Computed values

| Crystal | Space group | Method | Result | experimental value |
|---|---|---|---|---|
| orthorhombic Ag3Sb | Pmmn, #59 | OFR2 | theoretical density 9.79 g/cm3; N(E_F) 0.22 per eV per atom | Ag3Sb (dyscrasite, Pmm2): density 9.75 g/cm³ (X-ray density from cell) |
| orthorhombic NaLaZr2O6 | Imm2, #44 | r2SCAN+rVV10 | theoretical density 5.45 g/cm3; energy relative to competing phases 44 meV per atom; cohesion energy 6.94 eV/atom | - |
| monoclinic CuNiO2 | C2/m, #12 | r2SCAN+U | theoretical density 6.67 g/cm3; energy relative to competing phases 15 meV per atom | - |
| rhombohedral ordered Ge0.75Si0.25Te | R3m, #160 | r2SCAN+rVV10 | theoretical density 5.88 g/cm3; energy relative to competing phases 106 meV per atom; cohesion energy 3.34 eV/atom | - |
| trigonal Y2ScN3 | P-3m1, #164 | DFT (r2SCAN) | theoretical density 5.41 g/cm3; energy relative to competing phases 51 meV per atom; cohesion energy 6.42 eV/atom | - |
| tetragonal MgZnSnO4 | P4_122, #91 | DFT (r2SCAN) | theoretical density 5.64 g/cm3; energy relative to competing phases -16 meV per atom; cohesion energy 4.68 eV/atom | - |
| tetragonal ZnBeSe2 | I-42d, #122 | DFT (r2SCAN) | theoretical density 4.88 g/cm3; energy relative to competing phases 10 meV per atom; cohesion energy 3.47 eV/atom | - |
| Sr-åkermanite (strontium magnesium disilicate) | - | DFT (r2SCAN) | theoretical density 3.68 g/cm3; energy relative to competing phases -18 meV per atom; cohesion energy 6.12 eV/atom | - |